First-principles data

We ran DFT-PBE on CaAl2 (I4/mmm) (on the lattice of CaCd2) and found that its average electron speed at the Fermi level is 8.450 10⁵ m/s. When rhombohedral TiWN2 (No. 166) (on the lattice of TiNbN2) is calculated with DFT-PBE, the lowest zone-center optical phonon frequency (negative if imaginary) is 97.99 cm⁻¹. When a two-dimensional crystal of GaSbSTe2 is calculated with SevenNet-l3i5+D3(BJ) (machine-learned potential) (remark: without LO-TO splitting), the highest Γ-point phonon frequency is 264 cm⁻¹. We ran HSE06@PBE on PbGePBr (Pmn21) (+2% biaxial strain in the (010) plane, other dimensions held) and found that its calculated band gap is 1.10 eV. When rhombohedral GaP (No. 166) (+2% biaxial strain in the (11-20) plane, other dimensions held) is calculated with AM05, the E_strain is 9.482 meV per atom and the avg. in-plane stress (+ = tension) is 3.467 GPa. We ran PBE+D3 on hexagonal Li9Sn4 (No. 194) and found that its density of states N(E) averaged over approximately E_F ± 0.4 eV is 0.237 states/eV per atom. We ran GFN1-xTB (tight binding) on trigonal Mo2S3Se (No. 156) (remark: doubtful: it relaxed to a cell whose proportions differ from the given one's by over 8%) and found that its mean atomic volume is 18.5 Å³/atom. We ran DFT (r2SCAN) on a two-dimensional crystal of As2STe2 (remark: doubtful) and found that its ionization energy is 6.10 eV. We ran DFT (r2SCAN) on monoclinic Ta3Nb2C5 (No. 12) (+1% uniaxial strain along [010]) and found that its largest C–ligand distance in the first coordination shell is 2.268 angstrom and its mean strain normal to the load axis is -0.226 %. When L12 SnNi3 is calculated with DFT-PBE, the E_form is -0.19 eV/atom. Measurements on SnNi3 (MgCd3 type, P63/mmc) find a formation enthalpy of -24.6 kcal/mol (298 K). We ran HSE03 on NaSr2LaTi4O12 (P-42m) (+1.6% biaxial strain in the (001) plane) and found that its calculated band gap is 3.01 eV. When orthorhombic Ba2SrTi3O9 (No. 38) (-1.5% biaxial strain in the (001) plane) is calculated with DFT-PBEsol, the E_strain is 6.906 meV per atom and the avg. in-plane stress (+ = tension) is -5.816 GPa.